Computed values

Within HSE06-D3(BJ)//r2SCAN+rVV10, the etch step (*O)3SiF + HF(g) → (*O)2SiF2 + *OH (HF breaking the Si-O back bond, with a neighbouring group of the surface as the proton's relay) on amorphous SiO2 with 1.4 free OH per nm² (at the Si that starts bonded to F at 1.58, O at 1.63, O at 1.63 and O at 1.65 Å, whose 1.63 Å bond breaks, 1.45 nm² cell) (remark: one patch of a glass that a learned potential made; one site of one small amorphous model; the surface is metastable, as it has a lower form) is found to have a calculated Eg of the thin slab before reaction, surface states included of 6.94 eV, a HOMO level of the slab before the etch step (E_vac = 0) of -8.98 eV and a slab LUMO energy vs. vacuum before the reaction step of -2.03 eV.
The etch step (*Si)(*SiH)2SiH + CF2(g) → (*Si)(*SiH)SiH-CF2-*SiH (CF2 inserting into the Si-Si chain bond) on H-Si(110) surface with each top Si atom singly terminated (1.25 nm² slab model) was studied in HSE06-D3(BJ)//r2SCAN+rVV10 (remark: its k-points omit Γ, so the gap may be too wide), where its calculated Eg of the thin slab before reaction, surface states included equals 2.51 eV, its HOMO level of the slab before the etch step (E_vac = 0) equals -5.54 eV, its slab LUMO energy vs. vacuum before the reaction step equals -3.03 eV, its calculated thin-slab band gap including surface states at the transition state equals 2.08 eV and its calculated post-reaction thin-slab bandgap (products adsorbed, surface states included) equals 2.49 eV.